* In<sub>3</sub>YSb<sub>2</sub>Se<sub>6</sub> in #8: DFT-HSE06 calculated E<sub>g</sub>^dir 1.413 eV
* Al<sub>4</sub>NSb<sub>3</sub> in #121, +1.5% axial strain in the [110] direction: DFT-HSE06 V/N 22.9 Å^3/atom
* ScGaCu<sub>2</sub>O<sub>4</sub> in #187, 2:2 superlattice: DFT-PBEsol electron effective mass m* 0.58 m_e
* Zr<sub>4</sub>N<sub>3</sub> in #65: DFT-HSE06 calculated band gap 0.00 eV
* Be<sub>4</sub>SO<sub>7</sub> in #216: DFT-PBEsol lowest ω<sub>opt</sub>(Γ) (< 0 if imaginary) 173.6 cm-1, birefringence Δn (n<sub>e</sub> − n<sub>o</sub>) 0.000
* LaRu<sub>2</sub>GeP in #107, in the unit cell of SrRu<sub>2</sub>GeP: DFT-PBEsol basal-plane resistivity due to electron-phonon scattering at 300 K 48.24 micro-ohm cm, ρ<sub>c</sub> (phonon-limited, 300 K) 15.33 micro-ohm cm, electron-phonon interaction constant lambda 0.406, electron mean free path (EMFP) at 300 K 6.241 nm
* Ta<sub>4</sub>Pt<sub>3</sub> in #191: DFT-HSE06 near-Fermi-level density of states (DOS, window half-width ≈ 0.2 eV) 0.412 states/eV per atom
* ZrPtAl in #194: EAM (force field) lowest ω<sub>opt</sub>(Γ) (< 0 if imaginary) 28.25 cm-1
* SnSi<sub>4</sub>O<sub>9</sub> in #5: DFT-r2SCAN ⟨d<sub>NN</sub>⟩ (Sn site, 7-fold coordination) 2.591 angstrom
* SrLaAuSTe2 in Cmcm, -1.6% biaxial strain in the (001) plane: DFT-PBEsol (remark: doubtful) ε(0) 17.9
* CuAuCdSiTe<sub>4</sub> in #82: optB88-vdW V/N 31.0 Å^3/atom
* AgAlTe2 in R-3m: DFT-PBEsol orientationally averaged ρλ figure of merit 21.30 10⁻¹⁶ Ω m², in-plane ρ<sub>0</sub> × λ (⊥ c) 22.25 10⁻¹⁶ Ω m², ρ<sub>0λ</sub> along c 19.63 10⁻¹⁶ Ω m², Hill-averaged Poisson ratio 0.330, longitudinal wave velocity of the polycrystalline aggregate 3.875 km s⁻¹, transverse sound velocity v<sub>t</sub> of the polycrystalline aggregate 1.951 km s⁻¹
* Ag<sub>2</sub>HgSiS<sub>4</sub> in #121: optPBE-vdW electron effective mass m* 0.13 m_e
* MnS2 in R-3m, +3.6% biaxial strain in the (0001) plane, other dimensions held: rVV10 maximum local spin moment 2.966 Bohr magnetons, strain energy 19.58 meV per atom, average of the two in-plane principal stresses (tension taken as positive) 4.313 GPa; vs experiment: unstrained MnS2 (Pa-3): ordered moment = 5 μB (for Mn, 4.2 K)
* Ge<sub>5</sub>C in #187: DFT-HSE06 V/N 19.1 Å^3/atom
* SrAgSi<sub>3</sub> in #107: DFT-r2SCAN ΔH<sub>f</sub> -0.19 eV per atom